First-principles data

Task: estimate the HSE06 ΔSCF on r2SCAN+rVV10 geometries result for a C atom (in C2H4O; bonded to 3 H and C) of reacted MeCHO (turned into C3H7O (with CH3 from the slab, on Si)) on a-SiO2 with 2.1 OSiMe3/nm² and 2.1 OH/nm² (coverage 0.69 per nm²) (remark: not checked against measurements; one small patch, and a learned potential made the glass; the surface is metastable, as it has a lower form; other products may be lower).
Answer: core-level C 1s binding-energy shift (relative to C bonded to 3 H and C in gaseous MeCHO) -1.72 eV

Q: What does r2SCAN ΔSCF on r2SCAN+rVV10 geometries give for a C atom (in C2H5; bonded to 3 H and C) of the adsorbed product of the step GaEt3 → GaEt2* + Et* on bare (100) face of TiN (coverage 0.86 per nm²) (remark: not checked against measurements; the product may have lower forms)?
A: The C 1s CLS (reference: C bonded to 3 H and C in gas-phase Et3Ga, work function φ of the adsorbate-free surface added) is -2.46 eV, the initial-state part of the C 1s shift (relative to C bonded to 3 H and C in gaseous GaEt3, after adding the adsorbate-free surface's work function) is -0.35 eV and the final-state (screening) part of the C 1s shift (relative to C bonded to 3 H and C in gaseous GaEt3, after adding the adsorbate-free surface's work function) is -2.11 eV.

Q: What does PBEsol ΔSCF on HSE06 geometries give for a C atom (bonded to 2 H at 1.08 to 1.10 Å and 2 Si at 1.96 to 1.99 Å; bonded to the added H; 0.7 Å into the amorphous SiO2 from the interface at the Si face (0001) of 4H-SiC) at interstitial H (charge +1; 1.1 Å into the amorphous SiO2 from the interface at the Si face (0001) of 4H-SiC) in a stack of nitrided SiO2 on the polar faces of 4H-SiC (remark: atoms' shifts narrowly missed their lab check; one small model of the interface; includes this model's interface dipole)?
A: The C 1s core-level shift (CLS) referenced to the average binding energy inside the 4H-SiC with the defect absent is 0.79 eV, the initial-state term of the C 1s XPS chemical shift, measured from the mean peak position within the 4H-SiC of the defect-free model is 0.51 eV and the C 1s binding energy shift due to final-state effects, relative to the average inside the 4H-SiC with the defect absent is 0.28 eV.

Q: What does HSE06 ΔSCF on r2SCAN+rVV10 geometries give for a C atom (in C5HF6O2; bonded to 3 F and C; C-F 1.33 to 1.38 Å, C-C 1.53 Å) of reacted hexafluoroacetylacetone (enol) (split into C5HF6O2 (on Y) and H (on O)) on fluorinated bixbyite Y2O3(111) surface (3.1 bridging F/nm²) (coverage 0.52 per nm²) (remark: not checked against measurements; other products may be lower; less sure, as electrons probably drifted into a level that the hole pulls down)?
A: The C 1s CLS (reference: C in gas-phase Hhfac, bonded to 3 F and C, heavy-neighbour distances 1.32, 1.34, 1.35, 1.54 Å) is -1.01 eV.

Task: estimate the r2SCAN ΔSCF on r2SCAN+rVV10 geometries result for a C atom (bonded to 3 C and Pt) of intact adsorbed Pt(MeCp)Me3 on hydroxyl-covered monoclinic ZrO2(-111) with a bridging OH density of 4.5 × 10¹⁴ cm⁻² (coverage 0.75 per nm²) (remark: not checked against measurements).
Answer: core-level C 1s binding-energy shift (relative to C bonded to 3 C and Pt in gaseous Pt(MeCp)Me3) -0.78 eV, initial-state part of the C 1s shift (relative to C bonded to 3 C and Pt in gaseous Pt(MeCp)Me3) 0.20 eV and final-state (screening) part of the C 1s shift (relative to C bonded to 3 C and Pt in gaseous Pt(MeCp)Me3) -0.98 eV

Q: What does PBEsol ΔSCF on r2SCAN+rVV10 geometries give for a C atom (in C10H14InO4; bonded to O and 2 C; one of 4 alike) of the adsorbed product of the step O-H* + In(acac)3 → O-In(acac)2* + Hacac on ZnO(0001) (wurtzite, hydroxylated, 5.6 bridging OH/nm²) (coverage 0.92 per nm²) (remark: not checked against measurements; the slab has an unscreened polarization field; the product may have lower forms; less sure, as electrons probably drifted into a level that the hole pulls down)?
A: The core-level C 1s binding-energy shift (relative to C bonded to O and 2 C in gaseous In(acac)3) is -1.77 eV.

Q: What does r2SCAN ΔSCF on r2SCAN+rVV10 geometries give for a C atom (bonded to H and 2 C, and to W of the surface; one of 2 alike) of intact adsorbed benzotriazole on adsorbate-free W (110) facet (coverage 0.88 per nm²) (remark: not checked against measurements)?
A: The core-level C 1s binding-energy shift (relative to C bonded to H and 2 C in gaseous benzotriazole, a mean over 2 such atoms, after adding the adsorbate-free surface's work function) is -1.68 eV, the initial-state part of the C 1s shift (relative to C bonded to H and 2 C in gaseous benzotriazole, a mean over 2 such atoms, after adding the adsorbate-free surface's work function) is 1.00 eV and the final-state (screening) part of the C 1s shift (relative to C bonded to H and 2 C in gaseous benzotriazole, a mean over 2 such atoms, after adding the adsorbate-free surface's work function) is -2.68 eV.

Task: estimate the HSE06 ΔSCF on r2SCAN+rVV10 geometries result for a C atom (in C5HF6O2; bonded to H and 2 C) of reacted hexafluoroacetylacetone (enol) (split into C5HF6O2 (on Hf) and H (on O)) on hydroxyl-covered monoclinic HfO2(001) with a bridging OH density of 7.6 × 10¹⁴ cm⁻² (coverage 0.95 per nm²) (remark: not checked against measurements; other products may be lower).
Answer: chemical shift ΔE_b of the C 1s binding energy relative to the C site bonded to H and 2 C in gas-phase hfacH -1.97 eV